Compound	Space group	Case	Functional	Result
(101) MoRh3Zn2 surface	P4/mmm	5.4 Å film	r²SCAN+SOC	electronic density of states near the Fermi level (within about 0.2 eV) 0.609 states/eV per atom
BiO2 (bismuth dioxide)	C2/c	(110) slab, 5.9 Å film	DFT-r2SCAN	electron work function 5.57 eV